DFT results

Compound; Symmetry; Case; Theory; Remark; Result; measured
eta2-AlCu; -; -; r2SCAN; -; electronic density of states near the Fermi level (within about 0.2 eV) 0.196 states/eV per atom; -
Th2BiN2; I4/mmm; P = 1 GPa; SCAN; -; electronic density of states near the Fermi level (within about 0.2 eV) 0.166 states/eV per atom; -
antiperovskite Co3InN; -; uniaxial [111] strain of +1%; PBE; -; "electronic density of states near the Fermi level (within about 0.2 eV) 0.581 states/eV per atom; spin polarisation of the electronic states near the Fermi level -40.45 %; highest spin magnetic moment among all atomic sites 0.969 Bohr magnetons; energy relative to the unstrained structure 0.732 meV per atom; σ (uniaxial, tension positive) 2.323 GPa"; -
MnAu2; I4/mmm; -; PBE; -; "electronic density of states near the Fermi level (within about 0.2 eV) 0.334 states/eV per atom; mean carrier speed at the Fermi energy 7.881 10⁵ m/s; spin polarisation of the electronic states near the Fermi level -5.84 %; highest spin magnetic moment among all atomic sites 3.888 Bohr magnetons"; ordered moment 3.04 μB (tetragonal, for Mn, 290 K)
HfCrN2; P3m1; same cell size and shape as HfWN2; r2SCAN; -; "electronic density of states near the Fermi level (within about 0.2 eV) 0.615 states/eV per atom; mean carrier speed at the Fermi energy 2.804 10⁵ m/s; spin polarisation of the electronic states near the Fermi level -21.87 %; highest spin magnetic moment among all atomic sites 3.064 Bohr magnetons"; -
CoNi3Si4; R3; -; r2SCAN; -; electronic density of states near the Fermi level (within about 0.2 eV) 0.236 states/eV per atom; -
PtZnAl4; I422; uniaxial [001] strain of +1.6%; PBE; -; electronic density of states near the Fermi level (within about 0.2 eV) 0.355 states/eV per atom; -
VMoC2; P4/mmm; ε_biax = +1.5% in the (110) plane; PBEsol; -; "electronic density of states near the Fermi level (within about 0.2 eV) 0.591 states/eV per atom; mean carrier speed at the Fermi energy 5.122 10⁵ m/s"; -
ordered Ca0.5Sr0.5SnSe3; P4/mmm; -; PBEsol; -; "electronic density of states near the Fermi level (within about 0.2 eV) 0.456 states/eV per atom; energy relative to the Imm2 phase 222.4 meV per atom"; -
MnFePdNi5; Amm2; uniaxial [010] strain of -3.6%; PBE; -; "electronic density of states near the Fermi level (within about 0.2 eV) 0.718 states/eV per atom; spin polarisation of the electronic states near the Fermi level -45.19 %; highest spin magnetic moment among all atomic sites 3.434 Bohr magnetons; energy relative to the unstrained structure 6.916 meV per atom; σ (uniaxial, tension positive) -4.903 GPa"; -
Ge2V2O5; P-3m1; -; r2SCAN; -; "electronic density of states near the Fermi level (within about 0.2 eV) 0.418 states/eV per atom; spin polarisation of the electronic states near the Fermi level 68.89 %; highest spin magnetic moment among all atomic sites 1.158 Bohr magnetons"; -
PtPdGe2; Pmc2_1; same cell size and shape as PtNiGe2; WC; -; electronic density of states near the Fermi level (within about 0.2 eV) 0.233 states/eV per atom; -
BaFe2TiO6; P4/mmm; on the lattice of BaFe2ZrO6; PBEsol; doubtful; "electronic density of states near the Fermi level (within about 0.2 eV) 0.632 states/eV per atom; spin polarisation of the electronic states near the Fermi level -72.81 %; highest spin magnetic moment among all atomic sites 2.427 Bohr magnetons"; -
rock-salt ZrN; Fm-3m; uniaxial [001] strain of +2.25%, laterally clamped; r2SCAN; -; "electronic density of states near the Fermi level (within about 0.2 eV) 0.326 states/eV per atom; mean carrier speed at the Fermi energy 10.29 10⁵ m/s"; -
Mo2Ni; P-3m1; on the lattice of Ru2Ni; LDA; -; "electronic density of states near the Fermi level (within about 0.2 eV) 0.926 states/eV per atom; mean carrier speed at the Fermi energy 4.110 10⁵ m/s"; -
La8Te; P-62m; +4.5% biaxial strain in the (11-20) plane; revPBE; -; electronic density of states near the Fermi level (within about 0.2 eV) 1.485 states/eV per atom; -